Simulation summary

formula & symmetry & functional & energy to lift an f electron into the empty bands, in the Hubbard-I limit [eV] \\
\hline
EuKCs$_2$F$_6$ & Fm$\bar{3}$m & PBEsol & 9.2 \\
Sm$_3$S$_4$ & I$\bar{4}$3d & PBEsol & 0.7 \\